Calculated properties

At the r²SCAN level, Cu3AgZn2Si2Te8 (space group C2) shows a formation energy of -0.22 eV per atom.
At the HSE06 level, Hf2ZrSiSe8 (space group P-42m) shows a formation energy of -1.03 eV per atom.